- Si(100)-(2×1), with one Br on each dimer atom, one impact of a neutral 5 eV Cl atom, incident along the normal, aimed at a point 0.1 Å from the highest Si atom, on a line that passes 0.77 Å from Br 2.1 Å above the top and 0.10 Å from Si at the top, slab at 0 K, depths below the host's highest atom, negative above it: r2SCAN molecular dynamics (remark: one trajectory, not a mean) kinetic energy of the projectile (at 78.4 fs) 1.69 eV, kinetic energy of the projectile (at 98.9 fs) 1.72 eV, kinetic energy of the projectile (at 119.8 fs) 1.64 eV, kinetic energy of the projectile (at 140.8 fs) 1.59 eV, kinetic energy of the projectile (at 182.8 fs) 1.58 eV, kinetic energy of the projectile (at 203.8 fs) 1.57 eV